Within HSE06, substitutional In on the Sn site (In_{Sn}) in Mg7Sn (I4/mmm, No. 139) (1-in-9 replacement) is found to have an energy of substitution of 0.13 eV.
Substitutional Cu on the Ag site (Cu_{Ag}) in YPtAg2 (I4/mmm, No. 139) (1-in-18 replacement) was studied in PBEsol, where its energy of substitution equals 0.30 eV.
Hf substituting for Nb in LaNb2Fe9 (C2/m) (1 in 6) was studied in r2SCAN (remark: doubtful), where its energy of substitution equals -0.83 eV.
Within PET-OMat-S (machine-learned potential), substitutional Ag on the Zn site (Ag_{Zn}) (site 2 of 2) in ordered Mg0.25Zn0.75Te (Amm2, No. 38) (1-in-12 replacement) is found to have an energy of substitution of 0.82 eV.